Computed values

- Ti₃VO₈ (space group C222, No. 21), under biaxial strain of -1.5% in the (100) plane: r2SCAN meta-GGA (100) out-of-plane strain 1.185 %
- selenium(IV) oxide (space group Pmc2₁, No. 26), under biaxial strain of +0.75% in the (100) plane: HSE06+D3 (100) out-of-plane strain -0.052 %